Simulation summary

We ran r2SCAN+rVV10 on Ag2GeTe2Se (Cmc2_1) and found that its mean Ag on-site force constant is 51 N/m, its mean Ge on-site force constant is 155 N/m, its mean Te on-site force constant is 112 N/m and its mean Se on-site force constant is 103 N/m.
When Sr5Ag2O8 (I4/mmm) is calculated with DFT-r2SCAN, the mean Ag on-site force constant is 379 N/m, the mean Sr on-site force constant is 114 N/m and the mean O on-site force constant is 139 N/m.
We ran DFT-r2SCAN on Nb14S5 (niobium sulfide) (Pnma) and found that its mean Nb on-site force constant is 187 N/m and its mean S on-site force constant is 195 N/m.
When RaAc2PtO5 (radium actinium platinum oxide) (P4/mbm) is calculated with DFT-r2SCAN, the mean Ra on-site force constant is 65 N/m, the mean Pt on-site force constant is 397 N/m, the mean Ac on-site force constant is 191 N/m and the mean O on-site force constant is 140 N/m.
We ran DFT-r2SCAN on Ag4TeS5 (I4/m) and found that its mean Ag on-site force constant is 58 N/m, its mean Te on-site force constant is 131 N/m and its mean S on-site force constant is 64 N/m.
We ran r2SCAN+rVV10 on Bi2SnTe4 (bismuth tin telluride) (R-3m) and found that its mean Bi on-site force constant is 69 N/m, its mean Sn on-site force constant is 46 N/m and its mean Te on-site force constant is 65 N/m.
We ran r2SCAN+rVV10 on YCuTe2 (yttrium copper telluride) (P3m1) and found that its mean Y on-site force constant is 100 N/m, its mean Cu on-site force constant is 60 N/m and its mean Te on-site force constant is 109 N/m.
When Sr3InRhO6 (strontium indium rhodium oxide) (R-3c) is calculated with DFT-r2SCAN, the mean Sr on-site force constant is 120 N/m, the mean In on-site force constant is 247 N/m, the mean Rh on-site force constant is 536 N/m and the mean O on-site force constant is 158 N/m.
When K2Fe(SO4)2·2H2O (P-1) is calculated with r2SCAN+U, the mean K on-site force constant is 41 N/m, the mean Fe on-site force constant is 167 N/m, the mean H on-site force constant is 273 N/m, the mean S on-site force constant is 1221 N/m and the mean O on-site force constant is 395 N/m.
When ZnCo3F8 (C222) is calculated with r2SCAN+U, the mean Zn on-site force constant is 191 N/m, the mean Co on-site force constant is 201 N/m and the mean F on-site force constant is 111 N/m.
We ran DFT-r2SCAN on Sr3B2S6 (C2/c) and found that its mean Sr on-site force constant is 69 N/m, its mean B on-site force constant is 294 N/m and its mean S on-site force constant is 155 N/m.
When LiAlB14 (Imma) is calculated with DFT-r2SCAN, the mean Li on-site force constant is 18 N/m, the mean Al on-site force constant is 218 N/m and the mean B on-site force constant is 347 N/m.